Calculated properties

HSE06+BSE predicts that Be2SeS in Imma has a n at 589 nm including e–h interaction of 2.431.